Simulation summary

According to HSE06 hybrid DFT, Co substituting for Ge in HfGeO4 (space group I41/a) (1 in 8) has a calculated widest gap near the Fermi level of 2.271 eV, a calculated gap between filled and empty levels of 2.093 eV, a net spin moment of the cell of 5 μB and a largest spin moment on one atom of 3.277 μB. At the r2SCAN+SOC level, the (112̄0) Sc₄Pt₂AgZn surface (space group R3̄m, no. 166) (slab thickness = 11.6 Å) (remark: doubtful: it includes the strain energy of another functional's geometry) shows a surface energy of 1.3 J/m². At the SOGGA level, the (001) FeCo₂ surface (space group C2/m, no. 12) (slab thickness = 15.8 Å) shows a magnetic moment of 2.0 μB per atom. At the HSE06 hybrid DFT level, the (112̄0) RbLiRhF₆ surface (space group P312, no. 149) (slab thickness = 5.3 Å) shows an electron affinity of 6.5 eV.